Simulation summary

formula & symmetry & system & method & remark & overall energy of reaction per atom etched [eV] \\
\hline
surface-fluorinated monoclinic HfO₂(1̄11) (F coverage: 18.3 atoms/nm²) & - & reaction Hf* + 4 F* + pyridine(g) → Hf vacancy + HfF4(py)(g) (py = pyridine) at a top Hf atom (originally bonded to already come out onto the surface, 6.3 Å from its site, and has 6 F), 1.31 nm² supercell with the surface rebuilt & rev-vdW-DF2//r2SCAN+rVV10 & not checked against measurements; the surface has many rebuilt forms, and lower ones may exist; the surface is metastable, as it has a lower form & 1.19 \\
GaF₃ (bulk) & R-3c & etch reaction GaF3(s) + 2 HCl(g) → GaFCl2(g) + 2 HF(g) & r2SCAN+rVV10 & - & 2.13 \\
HfF₄ in amorphous form & - & reaction Hf* + 4 F* + 3 HCOOH(g) → Hf vacancy + HfF(HCOO)3(g) + 3 HF(g) at a top Hf atom (originally bonded to 6 F), in-plane supercell area: 1.39 nm2 & RPBE//r2SCAN+rVV10 & r2SCAN+rVV10 missed its lab check on which materials etch; one site of one small amorphous model & 1.90 \\
MgCl₂ (bulk) & R-3m & etch reaction MgCl2(s) + CH4(g) → MgCl(CH3)(g) + HCl(g) & rev-vdW-DF2//r2SCAN+rVV10 & only r2SCAN+rVV10 has a lab check's verdict & 4.51 \\